{"formula": "amorphous mixed oxide of indium, gallium and zinc in the atomic proportions 3:1:1", "case": "In atom (bonded to 6 O at 2.08 to 2.53 Å), defect-free, quenched sample 4", "xc": "HSE06 on r²SCAN geometries", "remark": "such values missed their lab check, which had only other elements; a learned potential made the glass", "QCC C_Q for In-115 [MHz]": -284}